First-principles data

a shorted capacitor of tetragonal (P42/nmc) Hf0.5Zr0.5O2 (100) between N-ended TiN(111) electrodes, 8 cation planes thick, ordered alloy, clamped to the polar phase's lattice, pseudocubic indices, fourfold axis in the plane along the polar phase's long axis, rock-salt TiN strained to fit the film, abrupt single-domain model, at the narrower of its two interfaces | r2SCAN+rVV10 (remark: not checked against measurements; the film didn't stay uniform, so its phase and any polarization are only the starting ones; an electrode reconstructed; the film reconstructed here) | number of contacts per unit area between film Zr and electrode Ti atoms: 11.4 per nm² | minimum distance between Zr in the film and Ti in the electrode: 2.91 Å | average Zr(film)–Ti(electrode) contact distance: 3.49 Å